Computed values

Calculations on CoGaB2O6 in R-3 (ferromagnetic) with GGA-PBEsol yield a magnetic moment per atom of 0.40 μ_B/atom. With GGA-PBEsol, we obtain for Mn2FePtPd2 in P4mm (+3% [110] uniaxial strain) (remark: not the ground state) a magnetic moment per atom of 2.01 μ_B/atom.